DFT results

According to HSE, NaNbO2 (space group P-6m2) has a magnetic moment per atom of 0.0 μB/atom.